Calculated properties

At the HSE06 on r2SCAN geometries level, an In atom (bonded to 6 O; to 5 O without the defect; 2.75 Å from the defect) at an O vacancy holding two H (charge +2; as one H on metal and a hydroxyl; the missing O was bonded to 1 In and 3 Zn; nearest metals Zn at 1.8 Å, In at 2.0 Å, Zn at 2.4 Å, Zn at 2.4 Å and In at 3.6 Å) in amorphous In-Ga-Zn oxide (In:Ga:Zn = 5:1:6) (remark: such values missed their lab check, which had only other elements; a learned potential made the glass; includes a lasting rearrangement of the glass) shows a QCC C_Q for In-115 of 117 MHz.
At the r2SCAN ΔSCF level, Sn on Si's site next to interstitial Si in diamond cubic Si [Fd-3m] (charge +2, atom: Si with 9 Si at 2.47 to 2.83 Å and 1 Sn at 2.84 Å, part of the defect) (remark: such values missed their lab check; one k-point can split like atoms by about 0.3 eV; the frozen core may make Si's shifts 10 to 20% too large) shows a binding-energy shift of the Si 2p photoemission peak from its position in the defect-free material of 1.87 eV, an initial-state contribution to the Si 2p core-level shift relative to the perfect crystal of 1.95 eV and a core-hole screening component of the silicon 2p XPS chemical shift vs. the defect-free crystal of -0.08 eV.
At the HSE06//r2SCAN+rVV10 level, the reaction HBr(g) → HBr(surface, split or whole) on initially bare amorphous InGaZnO4, after adsorbing 0.9 HBr per nm² (1.16 nm² cell) (remark: not checked against measurements; one patch of a glass that a learned potential made) shows an integral reaction energy at this coverage, averaged from zero coverage of -2.55 eV.
According to hybrid DFT (HSE06), Na_Ga in alpha-GaN (M_tot = 1 μ_B at q = -1, M_tot = 0 μ_B at q = -2) has a transition level ε(−1/−2) measured from the VBM of 1.25 eV and a transition level ε(−1/−2) measured down from the CBM of 1.96 eV.
According to LAK with a full core hole on r2SCAN geometries, an O atom (neighbours In at 2.07 Å (which has 5 O), In at 2.13 Å (5 O), In at 2.16 Å (6 O)) in amorphous 4:2:3 indium-gallium-zinc oxide (defect-free cell from quench 3, reconstructed into a lower-energy geometry, 1 eV spectral smearing, energy scale anchored to the experimental peak of ZnO) (remark: such values missed their lab check; a learned potential made the glass) has an oxygen K-edge XAS onset (0.25 Mb cross-section threshold) of 531.05 eV, an absorption-weighted mean photon energy ⟨E⟩ at the O K edge from 528 to 548 eV of 538.17 eV, an E_peak (O K-edge XAS, peak 1 of 3) of 532.6 eV, an E_peak (O K-edge XAS, 2nd of 3 peaks) of 540.6 eV and an O K-edge absorption peak energy (3rd of 3 peaks) of 546.4 eV.
According to ωB97M-V//ωB97X-D3(BJ), gas-phase elimination of atomic fluorine from MoSF2⁺ yielding MoSF⁺ (remark: not checked against measurements) has a reaction energy for dissociation at 0 K of 4.73 eV.
At the r2SCAN+rVV10 on rescaled rev-vdW-DF2 geometries level, a single C-for-Si substitution 3.1 Å beneath the terminating Ni layer of δ-Ni2Si(100) (shortest axis b, longest axis c) (remark: the same calculation in rev-vdW-DF2 missed its lab check on pure metals) shows an energy of segregation from the corresponding site 3.5 Å deep to this site (negative if favorable) of 0.11 eV.
At the rev-vdW-DF2 level, the reaction Al(CH3CH(CH2)CH3)(Me-amd)* → Al(CH3CH(CH2)CH3)* + Me-amd* on Al/Ni-terminated NiAl(110) (Me-amd: N,N'-dimethylacetamidinate) (remark: the saddle has no imaginary mode on a rigid slab) shows a r(Al···N) of the scissile bond in the transition structure of 3.28 Å, a net Bader charge of the adsorbate at the transition state of -0.07 e and a ZPE(TS) − ZPE(reactant state) of 0.00 eV.
According to r2SCAN + T-matrix and Boltzmann transport, As_i in zinc-blende CSi (1 × 10^20 defects per cm^3, each with charge +1 and 2 unpaired electrons, no phonon scattering by free carriers) (remark: this method missed its lab check on dopants that give free carriers; the defect's scattering is probably a little low; leaves out scattering by the defect's spin or reorientation; may not be converged in the phonon mesh) has a reduction in lattice thermal conductivity at 300 K of 68 % and an increase in thermal resistivity at 300 K of 4.2 m K/kW.
According to PBEsol ΔSCF on HSE06 geometries, a Ga atom (bonded to 3 N at 1.98 to 2.01 Å; 0.0 Å from the defect's centre; 0.6 Å into the GaN from the interface at the Ga face (0001) of GaN) at a Ga dangling bond (backed by three N) (charge 0; spin moment 1 μB; 0.6 Å into the GaN from the interface at the Ga face (0001) of GaN) in a stack of SiO2/GaN (polar faces) (remark: atoms' shifts narrowly missed their lab check; one small model of the interface) has an initial-state contribution to the Ga 2p core-level shift relative to the mean line position inside defect-free GaN of -0.13 eV and a Ga 2p CLS, final-state term (zero at the mean line inside defect-free GaN) of -0.16 eV.
According to DFT (r2SCAN), an In atom (bonded to 6 O; 3.06 Å from the defect) at interstitial H (charge +1; as a hydroxyl; nearest metals Zn at 2.4 Å, In at 2.5 Å, In at 2.8 Å, In at 3.0 Å and In at 3.1 Å) in amorphous 5:1:3 indium-gallium-zinc oxide (remark: not checked against measurements; a learned potential made the glass; without the cell's charged background, about 0.2 eV higher per unit of positive charge; with the core hole its sign may differ) has an initial-state indium 1s core-electron binding energy minus its mean value in the film without defects of 0.16 eV and an initial-state In 1s core-level shift (CLS) from the same atom's binding energy in the pristine structure of 0.11 eV.
At the RPBE on r2SCAN geometries level, Pt replacing Ti at the peak of the γ-surface path for a 1/2[1-10] displacement on (110) in NTi [Fm-3m] (remark: not checked against measurements; a lower structure may be missing) shows a ΔE_seg (site adjacent to the fault plane, nearest position, negative = segregation favored) of -2.000 eV and a ΔE_seg (most favorable site near the fault, negative = segregation favored) of -2.531 eV.
According to r2SCAN+rVV10, one Rh atom on unsupported 1T-PtSe2 monolayer with one missing Pt atom (transition state for permeation through the layer) has an atom height above the monolayer mid-plane of 0.96 Å, a net Bader charge of Rh of 0.26 e, a Hirshfeld atomic spin moment, Rh of 0.52 μB, a spin moment of the whole cell (N↑ − N↓) of 1 μB, a nearest-neighbor Rh–Se distance of 2.35 Å and a nearest-neighbor Rh–Pt distance of 2.75 Å.
According to r2SCAN+rVV10, a surface Ir atom (bonded to 9 Ir, and to I and Hf of the adsorbate; 1.2 Å below the adsorbate-free surface's top heavy atom) beside reacted HfI4 (split into HfI3 (on Ir and O) and I (on Ir)) on Ir(111) with a quarter monolayer of O adsorbed at fcc hollows in a (2×2) pattern (0.98 nm⁻² coverage) (remark: other products may be lower) has a lower end of the Ir–Ir bond-length range of 2.69 Å, a longest Ir-Ir bond distance of 2.76 Å, a d(Ir–I_ads) of 2.72 Å and a d(Ir–Hf_ads) of 3.50 Å.
At the LC-ωPBE-D3(BJ)/SMD//B3LYP-D4 level, aqueous-phase scission of the hafnium–oxygen bond in Hf(OH)3-OHf(OH)3 (a molecular model for HfO2) by the F⁻ ion (no further explicit waters, etchant at 1 mol/L, an alternative to the lowest path found, a path on which the metal first binds the new group) (remark: this method missed its lab check; the metal has fewer neighbors than in many solids, so may react far more easily than its film; the metal may hold too few waters; with so few waters the separated reactants lie too high, so the etchant seems too reactive; ωB97M-V's barriers on metals are below measured ones; forms with a further bridge, which can be much lower, were left out) shows a ΔG‡(25 °C, largest rise from reactants or any earlier minimum) of 115.8 kJ mol⁻¹.
At the HSE06-D3(BJ)//r2SCAN+rVV10 level, the reaction H2S(g) → SH* + H* (dissociative adsorption; SH goes to the In atom and H to the P atom) at two bonded surface atoms (bare In and bare P) on clean InP(110) slab (periodic cell with a 1.47 nm² cross section) (remark: not checked against measurements) shows an energy change on reactant adsorption (adsorbed minus separated) of -0.97 eV and a ΔE from reactants at infinite separation to product of -1.25 eV.
According to ωB97M-V/SMD//B3LYP-D4 with 12 explicit outer waters, the aqueous equilibrium [Fe(H2O)6]³⁺ + C2O4²⁻ ⇌ [Fe(C2O4)(H2O)4]⁺ + 2 H2O (ligand, in any protonation state: oxalate) (remark: this method missed its lab check; the method's mean absolute error on like measurements is 1.8 log units) has a base-10 logarithm of the binding constant K at 25 °C of 10.0 and a ΔG°_rxn(25 °C) of -57.2 kJ mol⁻¹.
According to r2SCAN + a Boltzmann size-effect model, CrB-type SiY [Cmcm] (monocrystalline with (110) top facet, current flow in the plane of that facet and normal to [001], zero surface specularity) (remark: not checked against measurements; its bulk resistivity comes from a calculation that missed its lab check) has an electrical resistivity as a 5 nm thin film at 295 K of 69.3 micro-ohm cm, an electrical resistivity as a 10 nm thin film at 295 K of 56.3 micro-ohm cm and an electrical resistivity as a 20 nm thin film at 295 K of 49.6 micro-ohm cm.
According to ωB97M-V//PBE0-D3(BJ), the gas-phase reaction RuBr3 + H2 → RuHBr2 + HBr (remark: not checked against measurements) has an enthalpy change of the reaction at 298 K of 24.3 kJ mol⁻¹, a Gibbs energy change on reaction at 298 K and 1 bar of 17 kJ mol⁻¹, a Gibbs energy change on reaction at 500 K and 1 bar of 11 kJ mol⁻¹ and a Gibbs energy change on reaction at 700 K and 1 bar of 6 kJ mol⁻¹.
At the DFT (r2SCAN) level, an O monovacancy next to 2 Y substituted for 2 Hf near the interface of amorphous In2O3 capped with amorphous HfO2 (distance from interface 1 into the amorphous HfO2: 0.0 Å) (remark: one site in one model; a lower structure may be missing; not checked against measurements) shows a passivation reaction energy (negative if exothermic) exchanging atoms with hcp Y and hcp Hf (Fermi level at mid-gap of amorphous In2O3) of 3.20 eV.
According to hybrid DFT (HSE06), a single Se atom adsorbed on the S side of free-standing 2H Janus WSSe monolayer (remark: not checked against measurements) has a binding energy of the free neutral atom to the sheet (positive if bound) of 1.00 eV.
According to r2SCAN-D4//ωB97X-D3(BJ), the gas-phase dissociative electron attachment e⁻ + RhO → Rh + O⁻ (remark: not checked against measurements; a ground state's spin is unsure; an atom's spin-orbit lowering may be too small) has a reaction threshold energy from thermochemistry at 0 K of 2.92 eV.
At the hybrid DFT (HSE06) level, the Ta-on-Mo substitutional defect in suspended monolayer 2H-MoS2 subjected to 4% equibiaxial tension (remark: depends on the cell's size; such values missed their lab check) shows a transition level ε(+1/0) measured from the VBM of -0.23 eV, a donor ionization energy (+1/0) of 1.52 eV and a CTL (+1/0) w.r.t. vacuum of -6.38 eV.
According to DFT (r2SCAN), B on Al's site in wurtzite AlN [P63mc] has a no. of unpaired electrons for defect charge +1 of 1 and a no. of unpaired electrons for defect charge 0 of 0.0.